According to PBEsol at r2SCAN's lattice, Al on Zn's site next to Na on Zn's site in wurtzite ZnO (P63mc) (charge 0, C1 symmetry) has an interatomic distance d_Al–O from the defect Al, averaged over 4 adjacent O atoms of 1.794 Å.